Calculated properties

crystal	space group	case	theory	result
In6WO12 (indium tungsten oxide)	R-3, rhombohedral	+1.6% equibiaxial strain in (10-10)	DD-RSH-CAM	calculated smallest direct gap 4.387 eV
CaAl2As2	R-3m	+3.6% shear strain between [1-100] and [11-20]	LDA	energy relative to the unstrained cell 4.632 meV/atom; shear stress 1.835 GPa